At the r²SCAN level, Pd4Te3S5 (space group R3) (remark: doubtful: it includes the strain energy of another functional's geometry) shows an energy relative to the composition-weighted average of PdTe2 and PdS2 in their Pa-3 forms of 32.19 meV/atom.